First-principles data

A Ga atom (bonded to 5 O at 1.83 to 2.17 Å) in glassy Ga₂O₃ (melt-quench model no. 8, without defects) was studied in LAK on r²SCAN geometries (remark: such values missed their lab check; a learned potential made the glass; the sign means little, as η is near 1), where its C_Q(⁷¹Ga) equals -19.6 MHz.
Within LAK on r²SCAN geometries, a Ga atom (bonded to 4 O at 1.82 to 1.94 Å) in amorphous Ga-Zn oxide (Ga:Zn = 5:1) (defect-free, quenched sample 6) (remark: such values missed their lab check; a learned potential made the glass) is found to have a C_Q(⁷¹Ga) of -23.8 MHz.
A Ga atom (bonded to 4 O; 2.56 Å from the defect) at an O vacancy holding one H (charge +1; as H on metal; the missing O was bonded to 1 In and 2 Ga; nearest metals Ga at 1.7 Å, In at 2.0 Å, Ga at 2.6 Å, Ga at 3.3 Å and In at 3.4 Å) in amorphous In-Ga oxide (In:Ga = 1:2) was studied in r²SCAN (remark: such values missed their lab check; a learned potential made the glass), where its C_Q(⁷¹Ga) equals 32.7 MHz and its asymmetry parameter of the nuclear quadrupole interaction equals 0.31.
Within HSE06 on r²SCAN geometries, a Ga atom (bonded to 4 O; 2.99 Å from the defect) at an O vacancy holding one H (charge +1; as H on metal; the missing O was bonded to 2 Ga and 1 Zn; nearest metals Zn at 1.6 Å, Ga at 1.7 Å, Ga at 3.1 Å, Ga at 3.1 Å and Ga at 3.3 Å) in amorphous In-Ga-Zn-O (In:Ga:Zn = 1:4:1) (remark: such values missed their lab check; a learned potential made the glass) is found to have a C_Q(⁷¹Ga) of 11.8 MHz.
Within HSE06 on r²SCAN geometries, a Ga atom (bonded to 5 O; 2.77 Å from the defect) at an O vacancy holding one H (charge +1; as H on metal; the missing O was bonded to 1 In and 2 Ga; nearest metals Ga at 1.7 Å, In at 2.2 Å, Ga at 2.8 Å, Ga at 3.0 Å and Ga at 3.3 Å) in amorphous indium gallium oxide with an atomic In:Ga ratio of 1:5 (remark: such values missed their lab check; a learned potential made the glass; includes a lasting rearrangement of the glass) is found to have a C_Q(⁷¹Ga) of -26.4 MHz.
Within LAK on r²SCAN geometries, a Ga atom (bonded to 4 O; 3.35 Å from the defect) at an O vacancy holding two H (charge 0; as two H on metals; the missing O was bonded to 2 Ga and 1 Zn; nearest metals Ga at 1.8 Å, Zn at 2.0 Å, Zn at 3.0 Å, Zn at 3.1 Å and Ga at 3.2 Å) in amorphous Ga-Zn oxide (Ga:Zn = 1:1) (remark: such values missed their lab check; a learned potential made the glass; includes a lasting rearrangement of the glass) is found to have a C_Q(⁷¹Ga) of -18.2 MHz.
A Ga atom (neighbours O at 1.83, 1.84, 1.88 and 1.92 Å; nearest metal Ga at 3.09 Å; 2.63 Å from the defect) at an O vacancy (charge +2; the missing O was bonded to 2 Ga and 1 Zn; nearest metals Ga at 2.3 Å, Ga at 2.5 Å, Ga at 2.6 Å, Zn at 3.1 Å and Ga at 3.4 Å) in amorphous Ga-Zn oxide (Ga:Zn = 2:1) was studied in LAK on r²SCAN geometries (remark: such values missed their lab check; a learned potential made the glass), where its C_Q(⁷¹Ga) equals -18.7 MHz and its asymmetry parameter of the nuclear quadrupole interaction equals 0.26.